| crystal | space group | case | theory | smallest bond length r(B–C) at the defect centre [Å] |
|---|---|---|---|---|
| 4H-carborundum | P63mc, no. 186 | C–B complex (C_i–B_Si), 4H host, defect with charge -1 and Cs point-group symmetry | HSE06 at r²SCAN's lattice | 1.484 |